DFT results

Calculations on a substitutionally disordered alloy of Al0.746Ag0.254 in Fm-3m, no. 225 with r2SCAN yield an average NN distance d(Ag–Ag) of 2.92 angstrom, an average first-neighbour Ag–Al interatomic distance of 2.84 angstrom and an average NN distance d(Al–Al) of 2.85 angstrom. Calculations on a substitutionally disordered alloy of Hf0.524Y0.476NiAl in P-62m, no. 189 with r2SCAN yield an average first-neighbour Y–Ni interatomic distance of 2.84 angstrom, an average first-neighbour Y–Al interatomic distance of 3.08 angstrom, an average first-neighbour Hf–Ni interatomic distance of 2.73 angstrom and an average first-neighbour Hf–Al interatomic distance of 3.01 angstrom. Calculations on a substitutionally disordered alloy of Ti3Si0.5Ge0.5C2 in P6_3/mmc, no. 194 with r2SCAN yield an average first-neighbour Ti–Si interatomic distance of 2.71 angstrom, an average first-neighbour Ti–Ge interatomic distance of 2.73 angstrom, an average NN distance d(Si–Si) of 3.05 angstrom, an average first-neighbour Si–Ge interatomic distance of 3.09 angstrom and an average NN distance d(Ge–Ge) of 3.10 angstrom. With r2SCAN, we obtain for a substitutionally disordered alloy of Co0.75Al1.25O3 in R-3c, no. 167 an average first-neighbour Al–O interatomic distance of 1.91 angstrom and an average first-neighbour Co–O interatomic distance of 1.91 angstrom. Calculations on a substitutionally disordered alloy of Hf0.75Sc0.25Al3 in Pm-3m, no. 221 with r2SCAN yield an average first-neighbour Sc–Al interatomic distance of 2.88 angstrom and an average first-neighbour Hf–Al interatomic distance of 2.88 angstrom. Calculations on a substitutionally disordered alloy of Ni3Si0.5Fe0.5 in Pm-3m, no. 221 with r2SCAN yield an average first-neighbour Ni–Si interatomic distance of 2.46 angstrom and an average first-neighbour Ni–Fe interatomic distance of 2.48 angstrom. With r2SCAN+rVV10, we obtain for a substitutionally disordered alloy of HgTe0.262Se0.738 in P3_221, no. 154 an average first-neighbour Hg–Se interatomic distance of 2.54 angstrom and an average first-neighbour Hg–Te interatomic distance of 2.69 angstrom. Calculations on a substitutionally disordered alloy of V0.5Fe0.5Pd3 in Pm-3m, no. 221 with r2SCAN yield an average first-neighbour Fe–Pd interatomic distance of 2.74 angstrom and an average first-neighbour V–Pd interatomic distance of 2.73 angstrom.